Calculated properties

Experiment gives SnBr2 (Pnma) a band gap of 3.4 eV.
Task: estimate the HSE result for monoclinic SnBr2 (C2/m).
Answer: theoretical band gap 2.48 eV

Q: What does r²SCAN give for orthorhombic LaRuNi (Imma)?
A: The lattice constant a is 5.076 Å, the lattice constant b is 5.310 Å, the lattice constant c is 7.808 Å, the density is 9.427 g/cm³ and the mean distance to the nearest neighbour is 2.736 Å.

Task: estimate the GGA-PBEsol result for BaSrS2O8 (R-3).
Answer: theoretical smallest direct gap 5.938 eV

Q: What does GGA-PBEsol give for tetragonal BaMgSiSn2 (I-4m2) (remark: without LO-TO splitting)?
A: The highest zone-center phonon frequency is 238 cm-1.

Task: estimate the GGA-PBEsol result for trigonal Ba3Fe2PbSe9 (P-3m1).
Answer: volume 26.9 Å³/atom

Q: What does r²SCAN give for cubic Laves phase YIr2?
A: The lowest optical phonon at the zone centre (negative if imaginary) is 55.54 cm⁻¹.

Task: estimate the GFN1-xTB (tight binding) result for orthorhombic SnSi3 (Imm2) (uniaxial strain ε = +0.8% along [001]).
Answer: volume 24.2 Å³/atom

Q: What does HSE give for tetragonal Mn5Al (P4/mmm) (remark: doubtful)?
A: The theoretical band gap is 0.00 eV.

Task: estimate the r²SCAN result for orthorhombic Ra2Fe4AsP3 (Amm2).
Answer: formation energy -0.57 eV/atom

Q: What does PBE0-1/3 give for cubic K2CaMgF6 (Fm-3m) (lattice fixed to that of Rb2CaMgF6)?
A: The theoretical band gap is 10.47 eV.

Task: estimate the SevenNet-0 (machine-learned potential) result for tetragonal LaY2Cu (P4/mmm).
Answer: volume 28.4 Å³/atom

Task: estimate the GGA-PBEsol result for Mg4Mn4Si3Ge (I4mm) (+0.5% uniaxial strain along [110]) (remark: not the ground state).
Answer: volume 15.3 Å³/atom

Task: estimate the HISS result for monoclinic TlSbF4 (C2).
Answer: theoretical band gap 5.89 eV

Task: estimate the HSE result for monoclinic LaYO3 (P21/m).
Answer: theoretical smallest direct gap 5.705 eV

Q: What does PET-OMat-S (machine-learned potential) give for orthorhombic Ga3AlAsP3 (Pmm2)?
A: The formation energy is -0.44 eV/atom.

Q: What does GGA-PBEsol give for orthorhombic CsRb2AgF4 (Imm2)?
A: The mean electronic relative permittivity is 2.545 and the long-wavelength refractive index (mean over directions) is 1.595.

Task: estimate the SG4 result for orthorhombic Ge (Cmmm).
Answer: density of states within about 0.4 eV of the Fermi level 0.394 states/eV per atom and highest zone-centre vibration of the computed cell 174.1 cm⁻¹

Task: estimate the HISS result for MgMn3SeTe3 (C2).
Answer: mean electron effective mass 0.36 m_e

Q: What does HSE give for monoclinic NaAuBaSe2 (P2/c) (lattice fixed to that of NaAuPbSe2)?
A: The theoretical smallest direct gap is 3.292 eV.

Task: estimate the GGA-PBEsol result for trigonal SrAg2S2 (P-3m1).
Answer: volume 21.3 Å³/atom

Q: What does AM05 give for orthorhombic Mg2Hg2S3Te (Cmmm)?
A: The density of states within about 0.2 eV of the Fermi level is 0.222 states/eV per atom.

Q: What does HSE give for RbBaSb (P4/nmm)?
A: The theoretical band gap is 1.50 eV.

Q: What does r2SCAN+D3(BJ) give for cubic Ba3AsBr3 (Pm-3m) (remark: without LO-TO splitting)?
A: The highest zone-center phonon frequency is 119 cm-1.

Q: What does GGA-PBEsol give for triclinic SrCl4 (P-1)?
A: The static dielectric constant is 9.3.